Computed values

Crystal	Functional	Interfacial energy σ [J/m2]
Pt2Ge deposited on AlGaN2(000-1)	r2SCAN	1.40
IrSn2 deposited on ZnO(0001)	r2SCAN	1.27
Zr5Si3 deposited on Si(001), with Be segregation	r2SCAN	0.87
YRh2 deposited on ZnO(0001)	r2SCAN	-3.01
Zr2Pd deposited on O-terminated diamond(110)	r2SCAN	-7.16
Zr3Ga2 deposited on CdSe(10-10)	r2SCAN	-0.50
Y2Au deposited on diamond(001)	r2SCAN	2.80
TaB2 deposited on GaN(0001)	r2SCAN	0.01